DFT-PBEsol gives Co₅Ga₃ (Cmmm) a N(E) within ~0.4 eV of EF of 0.979 states/eV per atom, a degree of spin polarisation around EF of -40.49 % and a largest atomic spin magnetic moment of 1.651 Bohr magnetons.

DFT (LDA) predicts that a sheet of Mn2Ga2Se5 (remark: not the ground state) has a N(E) within ~0.4 eV of EF of 0.309 states/eV per atom, a degree of spin polarisation around EF of -12.51 % and a largest atomic spin magnetic moment of 4.095 Bohr magnetons.

SOGGA predicts that a neutral Pd monovacancy (next to 12 Pd) in MoPd₄ (R3̄m) (cell size N_atoms = 35) has a N(E) within ~0.4 eV of EF of 1.181 states/eV per atom.

GFN1-xTB (tight binding) gives W incorporated on the Mo sublattice (next to 5 Se and 1 Te) in NbMo₃Se₇Te (P1) (substitution level 1/6) a N(E) within ~0.4 eV of EF of 0.366 states/eV per atom.

DFT (LDA) gives a neutral Zn-on-Al antisite defect in CaZn₂AlSi (I4̄m2) (cell size N_atoms = 25) a N(E) within ~0.4 eV of EF of 0.243 states/eV per atom.

HSE12s gives Nb₈Mn (I4/mmm) a N(E) within ~0.4 eV of EF of 0.991 states/eV per atom.

rev-vdW-DF2 predicts that Bi incorporated on the Se sublattice (site 3 of 4) in TaMo₃Se₈ (P6̄m2) (with 3.12% bismuth) has a N(E) within ~0.4 eV of EF of 0.312 states/eV per atom.

DFT-r2SCAN gives Zr₃CuP (Cmcm) a N(E) within ~0.4 eV of EF of 0.788 states/eV per atom.

DFT-PBEsol predicts that a neutral In vacancy in Hf5In (P4/mmm) (24-atom cell) has a N(E) within ~0.4 eV of EF of 1.152 states/eV per atom.

DFT (LDA) predicts that a neutral Co-on-Ag antisite defect (site 2 of 2) in Co₃Ag₂Cu₃ (Cm) (cell size N_atoms = 24) has a N(E) within ~0.4 eV of EF of 1.058 states/eV per atom, a degree of spin polarisation around EF of -65.92 %, a total spin magnetic moment of the cell of 16.01 Bohr magnetons and a largest atomic spin magnetic moment of 1.596 Bohr magnetons.

DFT-r2SCAN gives Cs₄IrRhBr₁₀ (I4/mmm) a N(E) within ~0.4 eV of EF of 0.610 states/eV per atom, a degree of spin polarisation around EF of -15.94 % and a largest atomic spin magnetic moment of 0.271 Bohr magnetons.

rev-vdW-DF2 predicts that a neutral N interstitial defect in Mg₃Pd₁₂Ga (P4/mmm) (cell size N_atoms = 32) has a N(E) within ~0.4 eV of EF of 0.757 states/eV per atom.

DFT-r2SCAN gives Mn incorporated on the vanadium sublattice in TaV₂C₂ (R3̄m) (substitution level 1/14) a N(E) within ~0.4 eV of EF of 0.491 states/eV per atom, a degree of spin polarisation around EF of 5.49 %, a total spin magnetic moment of the cell of 3.27 Bohr magnetons and a largest atomic spin magnetic moment of 2.900 Bohr magnetons.

DFT (LDA) gives Sc₁₀As₃Se₃ (P31m) a N(E) within ~0.4 eV of EF of 0.735 states/eV per atom.

DFT-r2SCAN predicts that a neutral Nb monovacancy (next to 13 Nb and 1 V) in Nb₇V (I4/mmm) (cell size N_atoms = 32) has a N(E) within ~0.4 eV of EF of 1.367 states/eV per atom.

DFT-PBEsol predicts that a neutral Nb-on-Fe antisite defect in Nb₅Fe₄Si₄ (I4/m) (cell size N_atoms = 26) has a N(E) within ~0.4 eV of EF of 0.664 states/eV per atom.

HSE12s predicts that Y substituting for Ca (site 2 of 2) in CaPd3Si2 (Imm2) (1 in 6) has a N(E) within ~0.4 eV of EF of 0.309 states/eV per atom.

HISS predicts that HfZr7S4 (Cmc21) (far pair) has a N(E) within ~0.4 eV of EF of 0.320 states/eV per atom.

DFT-HSE06 gives Sn incorporated on the Si sublattice in Sc₃SiTe₂ (C2/m) (substitution level 1/6) a N(E) within ~0.4 eV of EF of 0.324 states/eV per atom.

HISS predicts that Sn substituting for Ga in TaNiGa (P31m) (1 in 9) has a N(E) within ~0.4 eV of EF of 0.322 states/eV per atom.

rev-vdW-DF2 gives Sc₈P₃Te₃S (R3̄m) a N(E) within ~0.4 eV of EF of 0.539 states/eV per atom.

DFT-r2SCAN gives W₂RuCuAl₄ (Pmm2) a N(E) within ~0.4 eV of EF of 0.489 states/eV per atom.

DFT-PBEsol predicts that P incorporated on the N sublattice in LaIr₂B₂N (I4/mmm) (substitution level 1/5) has a N(E) within ~0.4 eV of EF of 0.176 states/eV per atom.

DFT (LDA) predicts that Bi substituting for Cu in CuCr2Te4 (I41/amd) (1 in 4) has a N(E) within ~0.4 eV of EF of 0.369 states/eV per atom, a degree of spin polarisation around EF of 50.19 %, a total spin magnetic moment of the cell of 22.45 Bohr magnetons and a largest atomic spin magnetic moment of 3.244 Bohr magnetons.